Computed values

crystal	system	functional	result
TS of the protolysis InH(CH3)2(g) + H2(g) → InH2(CH3)(g) + CH4(g)	singlet reaction channel	ωB97X-D3(BJ)	In···C separation in the bond undergoing cleavage 2.40 angstrom; In–C Mayer BO (bond being broken) 0.56; length of the H-H bond being cleaved 1.06 angstrom; MBO(H–H) for the bond being broken 0.44; incipient In–H bond distance 1.98 angstrom; Mayer's bond order for the nascent indium-hydrogen bond 0.42
In(CH3)2F + Al(CH3)3 → In(CH3)3 + Al(CH3)2F (gas-phase ligand exchange)	-	ωB97X-D3(BJ)	new In–C bond length in the first product 2.15 angstrom; Mayer bond order between the newly bonded In and C atoms in the first product 1.03; Hirshfeld partial charge on the In atom of the first product 0.60 e; distance between the newly bonded Al and F atoms in the second product 1.67 angstrom; Al–F Mayer bond order in the second product (new bond) 1.06; Hirshfeld atomic charge of Al in the second reaction product 0.65 e